| Compound | System | Functional | Remark | I<sub>IR</sub> per cell (E ⊥ surface) [km/mol] |
|---|---|---|---|---|
| α-cristobalite SiO2(101) with 4.9 single silanols per nm² | band of the C-C stretch of CH3 bonded to C (mixed with the rock of CH3 bonded to C; skeletal bend at C bonded to three C and O; the higher in wavenumber of 2 such; 2 modes per cell) at the reacting site after the step O-HfCl3* + tBuOH → O-HfCl2(OtBu)* + HCl (earlier: HfCl4 binds at O-H and loses Cl as HCl), 1.6 nm² cell | DFT-PBEsol | not checked against measurements; the product may have lower forms | 5.5 |